Relaxed structures from a DFT study of the aqueous cleavage of the Si-O bond of Si(CH3)F2-OSiH3 (a cluster model of a low-k organosilicate) by water; 3 further explicit waters

They can include metastable forms and fragments. Learned potentials proposed many of the starting structures.

The reactants' complex (1 C, 2 F, 14 H, 5 O and 2 Si atoms, singlet), relaxed in B3LYP-D4 in a continuum of water:
24
pbc="F F F"
C -1.065 -2.214 -0.919
Si 0.487 -1.925 -0.002
F 0.236 -1.08 1.344
F 1.059 -3.325 0.562
O 1.694 -1.248 -0.816
Si 2.292 -0.285 -2.019
O 1.129 2.156 1.288
O -0.318 1.211 -0.839
O -2.505 0.785 0.745
O -0.992 1.528 2.924
H -1.465 -1.266 -1.305
H -0.877 -2.89 -1.768
H -1.818 -2.677 -0.262
H 1.299 -0.14 -3.106
H 3.503 -0.96 -2.543
H 2.666 1.034 -1.465
H 1.866 1.564 1.5
H 0.432 1.953 1.96
H 0.269 1.596 -0.141
H -0.395 1.901 -1.515
H -1.77 0.907 0.093
H -1.415 2.288 3.351
H -2.699 -0.164 0.729
H -1.615 1.253 2.205

The products' complex (1 C, 2 F, 14 H, 5 O and 2 Si atoms, singlet), relaxed in B3LYP-D4 in a continuum of water:
24
pbc="F F F"
C -2.263 2.016 0.081
Si -1.303 0.993 1.248
F -1.522 -0.583 0.968
F -1.868 1.156 2.753
O 0.668 -1.148 -1.556
Si -0.782 -1.503 -2.274
O 0.276 1.328 1.228
O 1.642 -2.37 0.685
O 1.988 -0.264 2.338
O 1.41 1.397 -1.318
H -3.329 1.74 0.109
H -1.89 1.874 -0.944
H -2.168 3.081 0.344
H -1.305 -2.724 -1.619
H -1.739 -0.382 -2.118
H -0.598 -1.772 -3.724
H 1.903 -1.083 1.779
H 1.094 1.514 -0.395
H 2.37 1.526 -1.279
H 1.303 -1.964 -0.151
H 1.727 -0.533 3.233
H 2.457 -2.829 0.432
H 0.984 -0.199 -1.528
H 0.943 0.729 1.708

An intermediate (1 C, 2 F, 14 H, 5 O and 2 Si atoms, singlet), relaxed in B3LYP-D4 in a continuum of water:
24
pbc="F F F"
C -2.372 -1.598 0.171
Si -0.711 -0.776 0.397
F -0.55 -1.451 2.008
F -0.709 -0.092 -1.21
O -0.594 0.786 1.035
Si -0.818 1.319 2.587
O 2.481 -0.029 -1.221
O 1.63 2.103 -0.063
O 0.775 -1.511 -0.013
O 0.981 0.08 -3.304
H -2.875 -1.315 -0.764
H -2.244 -2.693 0.18
H -3.032 -1.35 1.018
H 0.314 0.946 3.468
H -0.884 2.799 2.509
H -2.087 0.808 3.155
H 1.875 -0.69 -0.714
H 2.048 0.008 -2.147
H 1.402 2.81 -0.688
H 2.252 0.877 -0.792
H 0.769 1.743 0.253
H 1.149 -2.033 0.713
H 0.219 -0.043 -2.695
H 0.983 -0.697 -3.885

An intermediate (1 C, 2 F, 14 H, 5 O and 2 Si atoms, singlet), relaxed in B3LYP-D4 in a continuum of water:
24
pbc="F F F"
C 0.967 -1.713 -2.168
Si -0.205 -1.565 -0.738
F -0.06 -3.164 -0.193
F -1.82 -1.755 -0.95
O 0.243 -0.888 0.699
Si 0.659 -1.384 2.212
O -2.256 1.498 0.438
O 0.127 2.65 1.402
O 1.45 1.894 -0.873
O -0.609 0.29 -1.354
H 1.669 -2.547 -2.024
H 1.538 -0.788 -2.332
H 0.39 -1.91 -3.087
H 0.922 -0.163 3.01
H -0.444 -2.15 2.841
H 1.882 -2.222 2.18
H -2.724 0.882 1.024
H -2.934 2.121 0.13
H 0.437 2.134 2.163
H -0.742 2.255 1.166
H 1.064 2.252 -0.033
H 1.553 2.661 -1.458
H 0.188 0.894 -1.276
H -1.294 0.718 -0.779

An intermediate (1 C, 2 F, 14 H, 5 O and 2 Si atoms, singlet), relaxed in B3LYP-D4 in a continuum of water:
24
pbc="F F F"
C -0.568 2.321 1.567
Si 0.323 0.715 1.812
F -0.406 -0.476 2.677
F 1.272 1.163 3.131
O -0.773 -0.057 0.333
Si -1.748 -1.428 0.363
O 0.808 -0.866 -3.186
O -0.536 1.082 -1.922
O 1.914 -1.838 -0.896
O 1.62 0.259 0.868
H -0.559 2.614 0.506
H -0.125 3.13 2.165
H -1.624 2.205 1.862
H -0.948 -2.605 0.761
H -2.251 -1.591 -1.019
H -2.872 -1.218 1.299
H -0.031 0.416 -2.467
H 0.19 -1.512 -3.561
H 0.036 1.864 -1.862
H -0.669 0.431 -0.575
H 1.191 -1.305 -2.383
H 1.499 -2.623 -0.508
H 2.484 0.438 1.272
H 1.773 -1.117 -0.238
